DFT results

Y2C electride (space group R-3m) by LDA -> formation energy from the elements -0.33 eV per atom
LuCo₃B₂ (space group P6/mmm) by revPBE -> formation energy from the elements -0.49 eV per atom